DFT results

Within HSE03, tetragonal SrCo₂Ga₂ (space group I4/mmm) is found to have an electronic DOS in a window of about ±0.4 eV centered on the Fermi energy of 0.344 states/eV per atom.

tetragonal La₁₄YAl (space group P4/mmm) was studied in mBEEF, where its electronic DOS in a window of about ±0.4 eV centered on the Fermi energy equals 1.483 states/eV per atom.

Neutral interstitial nitrogen in cubic Sc₆Ga₂O (space group Fm-3m) (36-atom supercell) was studied in GGA-PBEsol, where its electronic DOS in a window of about ±0.4 eV centered on the Fermi energy equals 0.849 states/eV per atom.

Within LDA, hexagonal Ti₅Ge₃O (space group P6₃/mcm) is found to have an electronic DOS in a window of about ±0.4 eV centered on the Fermi energy of 0.586 states/eV per atom.

A substitutional bismuth impurity at the tantalum site in alpha-tantalum hemicarbide (1/18 substitution) was studied in r2SCAN+SOC, where its electronic DOS in a window of about ±0.4 eV centered on the Fermi energy equals 0.262 states/eV per atom.

tetragonal Ca₂Pt₃CuAs₄ (space group P-4m2) was studied in r2SCAN+SOC, where its electronic DOS in a window of about ±0.4 eV centered on the Fermi energy equals 0.339 states/eV per atom.

MoAl4 (space group Cm) was studied in WC, where its electronic DOS in a window of about ±0.4 eV centered on the Fermi energy equals 0.368 states/eV per atom.

As substituting for Sb in Ba2Au4Ga3Sb (space group P-4m2) (1 in 4) was studied in HSE, where its electronic DOS in a window of about ±0.4 eV centered on the Fermi energy equals 0.416 states/eV per atom.